Computed values

Ge₇Si₅ (P3m1), neutral point defect V_Si (site 4 of 5), 48-atom host supercell by r²SCAN -> avg. 1NN radial relaxation around the defect (+ outward, − inward) -0.160 Å, largest host-atom relaxation distance 0.335 Å
SrBaNb₂O₆ (P4/mmm), point defect F_O (site 2 of 2), 16.7% F doping by LDA -> density of states within about 0.4 eV of the Fermi energy 0.347 states/eV per atom
hexagonal close-packed aluminum, (0001) facet, film thickness 7.0 Å by MS2 (remark: doubtful: it includes the strain energy of another functional's geometry) -> surface energy per unit area 0.87 J/m^2; vs experiment: Al (Fm-3m): mean surface energy 0.98 J/m² (crystal-vapor)
TaNiAl2 (I-4m2) by PET-OMat-S (machine-learned potential) -> G_Hill 49.90 GPa, aggregate Young's modulus Y (VRH) 134.3 GPa, elastic stiffness coefficient c11 203.1 GPa, elastic stiffness coefficient c12 152.6 GPa, elastic stiffness coefficient c13 99.28 GPa, elastic stiffness coefficient c33 203.1 GPa